According to PBEsol ΔSCF on r²SCAN+rVV10 geometries, a surface Al atom (bonded to 5 O; 1.4 Å below the adsorbate-free surface's top heavy atom) beside the adsorbed product of the step O-H* + MoF6 → O-MoF5* + HF on hydroxylated (0001) surface of α-Al2O3 with a bridging OH density of 15.3 nm⁻² (coverage 0.73 per nm²) (remark: its lab check passed, but had no case like this; the product may have lower forms) has an aluminum 2p3/2 core-electron binding energy shift (ΔCEBE) from the same level in the substrate of 0.57 eV.